Calculated properties

At the PBE0@PBE level, GaAl5P3As3 (P3m1) (+2% biaxial strain in the (0001) plane) shows a calculated energy gap of 2.65 eV.